Simulation summary

HSE06 hybrid DFT run on Aurivillius-phase SBT (#36), Sr-on-Bi antisite defect (Sr_Bi) (remark: further charges may be stable) finished: transition level (-1/+3) above E_v = 1.06 eV, transition level (-1/+3) below E_c = 2.72 eV